Calculated properties

Calculations on Ca2Si3 [Immm] with SOGGA yield an electronic density of states near the Fermi level (within about 0.2 eV) of 0.473 states/eV per atom.

Calculations on Nb5Cu [Cmmm] with WC yield an electronic density of states near the Fermi level (within about 0.2 eV) of 1.087 states/eV per atom.

Calculations on In3B2As4Sb [R3m] (cell parameters taken from Ga3B2As4Sb) with EV93 yield an electronic density of states near the Fermi level (within about 0.2 eV) of 0.087 states/eV per atom.

With SCAN, we obtain for Ni4CuRh3 [P4/mmm] (cell parameters taken from Rh3CuAl4) an electronic density of states near the Fermi level (within about 0.2 eV) of 0.893 states/eV per atom, a spin polarisation in the vicinity of the Fermi level of -72.30 % and a largest local spin magnetic moment μ_spin of 1.156 μB.

Calculations on Co2PtNiAl2 [P4mm] with vdW-DF2 yield an electronic density of states near the Fermi level (within about 0.2 eV) of 0.879 states/eV per atom, a spin polarisation in the vicinity of the Fermi level of -43.20 % and a largest local spin magnetic moment μ_spin of 1.337 μB.

Calculations on Zr4Lu [I4/m] (cell parameters taken from ScZr4) with HSE06 yield an electronic density of states near the Fermi level (within about 0.2 eV) of 1.145 states/eV per atom.

With r2SCAN, we obtain for ThSi2-type yttrium disilicide (-1.5% [100] uniaxial strain) an electronic density of states near the Fermi level (within about 0.2 eV) of 0.384 states/eV per atom, an energy relative to the unstrained structure of 0.429 meV atom⁻¹ and a longitudinal stress in uniaxial tension (+) or compression (−) of -0.493 GPa.

With LDA, we obtain for ZrAl2 [P6/mmm] an electronic density of states near the Fermi level (within about 0.2 eV) of 0.381 states/eV per atom and an avg. Fermi velocity vF of 6.446 10⁵ m/s.

With MS2, we obtain for In4NAs3 [Amm2] ((001) plane strained biaxially by -1.5%) an electronic density of states near the Fermi level (within about 0.2 eV) of 0.139 states/eV per atom.

Calculations on In2GaZnAu4Sr2 [C222] with PBEsol+SOC yield an electronic density of states near the Fermi level (within about 0.2 eV) of 0.472 states/eV per atom.

With r2SCAN+D3(BJ)-ATM, we obtain for Cu3Ti [Pmmn] (-2% [010] uniaxial strain) an electronic density of states near the Fermi level (within about 0.2 eV) of 0.618 states/eV per atom, an energy relative to the unstrained structure of 2.313 meV atom⁻¹ and a longitudinal stress in uniaxial tension (+) or compression (−) of -3.109 GPa.

With WC, we obtain for CuPt7 [Fm-3m] (remark: doubtful) an electronic density of states near the Fermi level (within about 0.2 eV) of 1.290 states/eV per atom.

With r2SCAN, we obtain for Cu2RhPt [Cmmm] an electronic density of states near the Fermi level (within about 0.2 eV) of 1.359 states/eV per atom, an avg. Fermi velocity vF of 2.833 10⁵ m/s, an orientationally averaged unscreened plasma frequency of 6.108 eV and a ⟨ρλ⟩ (orientational average) of 6.052 10⁻¹⁶ Ω m².

With r2SCAN+rVV10, we obtain for Fe2PtPd [P4/mmm] an electronic density of states near the Fermi level (within about 0.2 eV) of 0.617 states/eV per atom, an avg. Fermi velocity vF of 4.694 10⁵ m/s, a spin polarisation in the vicinity of the Fermi level of -60.65 % and a largest local spin magnetic moment μ_spin of 3.239 μB.

With PBEsol, we obtain for CuRuZrSc [F-43m] an electronic density of states near the Fermi level (within about 0.2 eV) of 0.668 states/eV per atom, a modulus of rigidity (Hill average) of 45.63 GPa, a Young's modulus (Voigt–Reuss–Hill average) of 124.0 GPa, a second-order elastic constant C11 of 187.4 GPa, a second-order elastic constant C12 of 125.0 GPa and a second-order elastic constant C44 of 58.89 GPa.

Calculations on GaAg3La [Cm] with HSE06 yield an electronic density of states near the Fermi level (within about 0.2 eV) of 0.356 states/eV per atom.

With PBEsol, we obtain for RaAu2Br6 [Immm] (on the lattice of RaAu2Cl6) an electronic density of states near the Fermi level (within about 0.2 eV) of 0.155 states/eV per atom.

With PBEsol, we obtain for Sn2GePb5 [Cmm2] (biaxially strained by +3% in the (001) plane, cell otherwise fixed) an electronic density of states near the Fermi level (within about 0.2 eV) of 0.263 states/eV per atom, an energy relative to the unstrained structure of 14.59 meV atom⁻¹ and a direction-averaged in-plane stress σip (positive for tension) of 1.945 GPa.

Calculations on Rh7Ru [Fm-3m] (cell parameters taken from RuPt7) with LDA (VWN) (remark: doubtful) yield an electronic density of states near the Fermi level (within about 0.2 eV) of 1.530 states/eV per atom.

With r2SCAN+D3(BJ), we obtain for Cu4Zn5 [I4/mmm] (P = 4 GPa) an electronic density of states near the Fermi level (within about 0.2 eV) of 0.197 states/eV per atom.

Calculations on W3Hf3Ge2Si [P-62m] with HSE06 yield an electronic density of states near the Fermi level (within about 0.2 eV) of 0.606 states/eV per atom, a modulus of rigidity (Hill average) of 98.41 GPa, a Young's modulus (Voigt–Reuss–Hill average) of 253.0 GPa, a second-order elastic constant C11 of 322.1 GPa, a second-order elastic constant C12 of 142.6 GPa and a second-order elastic constant C13 of 140.8 GPa.

With HSE06, we obtain for TaGe2 (tantalum digermanide) [Fddd] an electronic density of states near the Fermi level (within about 0.2 eV) of 0.239 states/eV per atom.

With HSEsol, we obtain for PtGe4S2Se3 [R3m] an electronic density of states near the Fermi level (within about 0.2 eV) of 0.313 states/eV per atom.

Calculations on SnGaSe3 [P-31m] ((0001) plane strained biaxially by +1.5%) with rVV10 yield an electronic density of states near the Fermi level (within about 0.2 eV) of 0.123 states/eV per atom, an energy relative to the unstrained structure of 4.188 meV atom⁻¹ and a direction-averaged in-plane stress σip (positive for tension) of 1.588 GPa.

With SG4, we obtain for CaAuPdGe2 [I-4m2] an electronic density of states near the Fermi level (within about 0.2 eV) of 0.446 states/eV per atom.

Calculations on Ta2NiAl3 [R-3m] with r2SCAN+SOC yield an electronic density of states near the Fermi level (within about 0.2 eV) of 0.494 states/eV per atom.

With r2SCAN, we obtain for NiCrBaAs2 [I-4m2] (P = 12 GPa) an electronic density of states near the Fermi level (within about 0.2 eV) of 0.275 states/eV per atom, a spin polarisation in the vicinity of the Fermi level of 86.60 % and a largest local spin magnetic moment μ_spin of 2.556 μB.

With OFR2, we obtain for Cd2Zr [Fddd] an electronic density of states near the Fermi level (within about 0.2 eV) of 0.793 states/eV per atom.

Calculations on Cu2CoPbO4 [P4/mmm] with mTASK yield an electronic density of states near the Fermi level (within about 0.2 eV) of 0.246 states/eV per atom, a spin polarisation in the vicinity of the Fermi level of 43.38 % and a largest local spin magnetic moment μ_spin of 2.240 μB.

Calculations on Ga4Pt3Ba [P4/mmm] with LDA yield an electronic density of states near the Fermi level (within about 0.2 eV) of 0.464 states/eV per atom.

Calculations on Zn6Ag2B [Fm-3m] with r2SCAN (remark: doubtful) yield an electronic density of states near the Fermi level (within about 0.2 eV) of 0.352 states/eV per atom.

With r2SCAN, we obtain for AlNi2 [P-62m] an electronic density of states near the Fermi level (within about 0.2 eV) of 0.633 states/eV per atom.